1T-TaS2 (space group P-3m1, #164), Ta-site Pb, 1/18 substitution by r2SCAN+D3(BJ) => unit cell dimension a 3.411 Å, lattice parameter c 5.875 Å, average distance from the dopant site to its 6 nearest neighbors 2.649 Å, change in cell volume per atom 1.969 %
Ca3RuO6 (space group R-3, #148), O-site S (site 2 of 2), 1/24 substitution by r2SCAN meta-GGA => unit cell dimension a 9.406 Å, lattice parameter c 10.97 Å, mean separation between the doped site and its nearest neighbour (NN) 2.349 Å, change in cell volume per atom 2.896 %